* 4H-SiC in P63mc, interstitial C, 4H polytype, charge -1, Cs symmetry, local vibrational mode: the 2nd highest of 4: DFT (r2SCAN) fraction of the mode's kinetic energy localized on the defect's C atom 0.71, mode KE fraction on one Si (1.77 Å from defect C) 0.09, mode KE fraction on one Si (1.78 Å from defect C) 0.07, proportion of the vibrational mode's kinetic energy localised on one carbon atom 1.43 Å from the defect's carbon 0.03, polar angle θ of the displacement relative to c (defect C) 90 °
* α-quartz silicon dioxide in P3_221, C on the O site neighboring K in an interstitial position, charge +1, C1 symmetry, local vibrational mode: the only one, an asymmetric Si-C-Si stretch, in a phonon gap: DFT (r2SCAN) fraction of the mode's kinetic energy localized on the defect's C atom 0.59, mode KE fraction on one Si (1.82 Å from defect C) 0.08, mode KE fraction on one nearby O 0.08, mode KE fraction on one Si (1.83 Å from defect C) 0.07, polar angle θ of the displacement relative to c (defect C) 57 °